Calculated properties

Calculations on Zr36Ni11N12Po (Pmm2) (compare: mixture) with LDA yield a calculated band gap in LDA of 0.00 eV. With LDA, we obtain for AgNiAlBr6 (R3) (compare: mixture) a calculated band gap in LDA of 0.68 eV. Calculations on Pb2Sc5Zr2N6 (P63/mmc) (compare: mixture) with LDA yield a calculated band gap in LDA of 0.00 eV. Calculations on V4C3S2 (P-3m1) (compare: mixture) with LDA yield a calculated band gap in LDA of 0.00 eV.